formula, system, theory, remark, decadic logarithm of the gas permeability coefficient in mol·m⁻¹·s⁻¹·Pa⁻¹ for that cell at infinite dilution and 25 °C, decadic logarithm of the gas permeability coefficient in mol·m⁻¹·s⁻¹·Pa⁻¹ for that cell at infinite dilution and 200 °C, decadic logarithm of the gas permeability coefficient in mol·m⁻¹·s⁻¹·Pa⁻¹ for that cell at infinite dilution and 400 °C, decadic logarithm of the gas permeability coefficient in mol·m⁻¹·s⁻¹·Pa⁻¹ for that cell at infinite dilution and 900 °C
densified non-crystalline SiO2, "one H2 molecule, at one cell's bottleneck, in a ring of 6 Si and 6 O atoms, centred 1.85 Å from the nearest atom of the undisturbed glass, closest contact H to O 2.06 Å", transition-state theory on r²SCAN+rVV10, not checked against measurements; the glass is a bond-switching model; uncertain by an order of magnitude or more; a real film may be far more permeable, -33.5, -26.2, -22.4, -18.6